First-principles data

| Crystal | Case | Method | Remark | Nuclear quadrupole coupling constant C_Q of ¹⁷O [MHz] | Electric field gradient asymmetry parameter |
|---|---|---|---|---|---|
| amorphous InGaZnO4 of low density (5.53 g/cm³) | O atom (bonded to 1 Ga and 2 Zn; 3.46 Å from the defect) at interstitial H (charge +1; as a hydroxyl; nearest metals Ga at 2.4 Å, Ga at 2.6 Å, Zn at 2.6 Å, Zn at 2.9 Å and Ga at 3.0 Å) | r²SCAN | such values missed their lab check; a learned potential made the glass | 3.27 | 0.43 |